Simulation summary

With HSE06 hybrid DFT, we obtain for indium on the hafnium site near the interface of a-HfO₂ on a-In₂O₃ (2.2 Å into the amorphous HfO2 from interface 1, at a site bonded to 6 O) (remark: one site in one model; shallow levels aren't counted) a stable charge state at the VBM of amorphous In₂O₃ of 1 e and a q at E_F = E_CBM of amorphous In₂O₃ of -1 e.
Calculations on a slab model of the tetragonal ZrO₂ (101) surface (P42/nmc, free-standing, 6 cation layers) (indexed on a 3.6 × 3.6 × 5.2 Å cell, bare, doped with 2 Sc for Zr and 1 O vacancy per 45 Å² cell, dopants in the middle layers) with r2SCAN+rVV10 (remark: not checked against measurements; the doped film is only metastable) yield a mean doping-induced bond-vector change in cation layer 1 from the surface, averaged over both faces of 0.21 Å, a mean doping-induced bond-vector change in cation layer 2 from the surface, averaged over both faces of 0.28 Å and a mean doping-induced bond-vector change in cation layer 3 from the surface, averaged over both faces of 0.22 Å.
With r2SCAN meta-GGA, we obtain for Cd diffusing by the vacancy mechanism in vanadium mononitride in #187 (on V's site, paired with a vacancy of V) (remark: a structure wasn't relaxed in its final electronic state) a Bader atomic charge of cadmium in the transition-state configuration of 0.98 e, a transition-state cadmium magnetic moment of 0.01 μ_B, a defect relaxation volume in the saddle-point configuration of 8.9 Å³, a shortest Cd–N separation in the transition-state geometry of 2.17 Å and a shortest Cd–V separation in the transition-state geometry of 2.64 Å.
With r2SCAN meta-GGA, we obtain for a Ga atom (bonded to 4 O; 3.34 Å from the defect) at an O vacancy with two H 3.5 and 4.1 Å away (charge 0; as two H on metals; the missing O was bonded to 1 In and 2 Ga; the metals nearest to the vacant site are Ga at 2.0 Å, In at 2.0 Å, Ga at 2.3 Å, In at 3.0 Å and In at 3.5 Å) in amorphous In-Ga oxide (In:Ga = 1:2) (remark: not checked against measurements; a learned potential made the glass; with the core hole its sign may differ) an initial-state Ga 1s binding energy relative to the average for gallium in the defect-free film of 0.60 eV and a Ga 1s binding energy shift without final-state effects, relative to the same atom in the absence of the defect of 0.34 eV.
With RPBE//rev-vdW-DF2, we obtain for H transfer to the surface (Si₂H₆* → SiH₃SiH₂* + H*) on the Si-terminated (112) slab of tetragonal MoSi₂ with a preadsorbed I layer of 5.6 atoms nm⁻² (1.24 nm² cell) (remark: the surface itself rearranges; the barrier may be far too high, as the path may not begin at the reactant's lowest pose; the layer rearranges into a higher form than its reference, and a lower one may exist; the search may have missed a lower arrangement of the layer; the reactant is unbound in this method, so this means little) a reaction barrier measured from the adsorbed reactant of 1.61 eV.
With HSE06 ΔSCF on r2SCAN+rVV10 geometries, we obtain for an F atom (bonded to Si, and to Hf of the surface) of intact adsorbed SiF2 on amorphous HfO₂ bearing 6.7 OH groups per square nanometer (coverage 0.84 per nm²) (remark: its lab check passed, but had no case like this; one small patch, and a learned potential made the glass) a F 1s binding energy (referenced to the vacuum level of the adsorbate-free surface, calibrated to one measured line) of 690.29 eV.
With G0W0@ωB97X-D3(BJ)//ωB97X-D3(BJ), we obtain for gaseous Zr(NMe2) (name: (dimethylamido)zirconium) (remark: not checked against measurements; a ground state's spin is unsure) an ionisation energy of occupied level 7, counted from the highest, degenerate levels grouped of 14.2 eV, an ionisation energy of occupied level 8, counted from the highest, degenerate levels grouped of 15.5 eV, an ionisation energy of occupied level 9, counted from the highest, degenerate levels grouped of 15.8 eV, an ionisation energy of occupied level 10, counted from the highest, degenerate levels grouped of 16.0 eV, an ionisation energy of occupied level 11, counted from the highest, degenerate levels grouped of 20.2 eV and an ionisation energy of occupied level 12, counted from the highest, degenerate levels grouped of 23.2 eV.
With PBE0-D3(BJ)//ωB97X-D3(BJ), we obtain for the product complex of the gas-phase ligand exchange Sb(N(CH3)2)3 + Zn(C2H5)2 → Sb(N(CH3)2)2(C2H5) + Zn(N(CH3)2)(C2H5) (singlet) (remark: not checked against measurements) a relative enthalpy at 298 K (vs. separated reactants) of -89.2 kJ/mol.
With r2SCAN on r2SCAN+rVV10 geometries, we obtain for an N atom (in C8H21N2Si; bonded to 2 C and Si, and to Cu of the surface) of reacted SiH2(NEt2)2 (split into C8H21N2Si (on Cu and O) and H (on Cu)) on bare, unpassivated (111) Cu₂O (coverage 0.81 per nm²) (remark: another termination may be more stable; the surface is metastable, as it has a lower form; includes a rearrangement of the slab; other products may be lower) a N Bader charge (ground state) of -1.43 e, a Bader charge on N in the core-hole state, including the charge of the hole of -1.30 e and a Bader electrons gained by the adsorbate upon core-hole creation (overestimates the charge transfer) of 0.30.
Calculations on CH₃CH(CH₃)OH adsorbed on Ru(0001) already carrying 9.8 O adatoms per square nanometre (1.02 nm² cell) with rev-vdW-DF2 yield a sum of net atomic Bader charges over the adsorbate of 0.12 e, a ΔWF on adsorption of -1.12 eV and a highest harmonic vibrational frequency of the adsorbate of 3508 cm-1.
Calculations on Ca migration by the vacancy mechanism in RhAl in Pm-3m (on Al's site, paired with a vacancy of Al) with RPBE on r2SCAN geometries (remark: not checked against measurements; an upper bound; activation energies built on it missed their lab check) yield a migration barrier in all three dimensions of 1.78 eV and a highest transition-state energy among the impurity hops, referenced to the ground-state impurity–vacancy complex of 1.23 eV.
With HSE06 hybrid DFT, we obtain for the W-Y pair (W_Hf–Y_Hf) in HZO in #7 (polar orthorhombic phase, Hf and Zr in alternate (001) planes, charge 0, spin 1/2, about C1 symmetry, nucleus: Y with 7 O at 2.15 to 2.36 Å, part of the defect, 3.8 Å from the atom with the most spin) (remark: hardly checked against measurements for such a metal; the isotropic part lacks core polarization) a ⁸⁹Y isotropic hyperfine coupling constant of 0.00 MHz and an axial component b of the ⁸⁹Y hyperfine tensor (where A∥ = a + 2b) of -0.06 MHz.
With HSE06 ΔSCF on r2SCAN+rVV10 geometries, we obtain for a Cl atom (in Cl2HOV; bonded to V; one of 2 alike) of the adsorbed product of the step O-VCl3* + H2O → O-VCl2(OH)* + HCl (earlier: VCl4 binds at O-H and loses Cl as HCl) on (101) face of alpha-cristobalite SiO₂ carrying 4.9 hydroxyls per square nanometre as single silanols (coverage 0.61 per nm²) (remark: its lab check passed, but had no case like this; the product may have lower forms) a Cl 2p3/2 binding energy (referenced to the vacuum level of the adsorbate-free surface, calibrated to one measured line) of 204.69 eV.
With r2SCAN on HSE06 geometries, we obtain for Cd on Ga's site next to S on N's site in wurtzite GaN in P63mc (charge +1, spin 1/2, about C1 symmetry, nucleus: N with 3 Ga at 1.90 to 1.92 Å and 1 Cd at 2.10 Å, 3.63 Å from the atom with the most spin) (remark: in a test radical the isotropic part was over 25% off the all-electron value) a ¹⁴N isotropic hyperfine coupling constant of 4.53 MHz and a ¹⁴N anisotropic hyperfine constant b (A∥ = a + 2b) of 4.09 MHz.
With ωB97X-D3(BJ), we obtain for the product complex of the gas-phase ligand exchange MoO2(acac)2 + BH3 → MoH(O)2(acac) + BH2OC(CH3)(CHC(CH3)(O)) (singlet; acac: acetylacetonate) a distance between the B and O atoms that become bonded in the reaction of 1.51 Å and a Mayer bond order (MBO) of the B–O bond created during the reaction of 1.69.
Calculations on a Ga dangling bond back-bonded to three N atoms near the interface of SiO₂ on the polar faces of Al₀.₂₅Ga₀.₇₅N (0.6 Å into the Al0.25Ga0.75N from interface 1, the metal face, (0001), of Al0.25Ga0.75N against SiO2, total charge 0, reaction: among the atoms of Ga-Cl + H2O, a step that breaks Al-Cl and forms Al-O) with r2SCAN+rVV10 (remark: one path at one site in one model; may include a change elsewhere in the stack; the reactants have a lower arrangement; not checked against measurements) yield an energy of the initial state with respect to a lone neutral passivated site and a free H₂O molecule of -0.28 eV.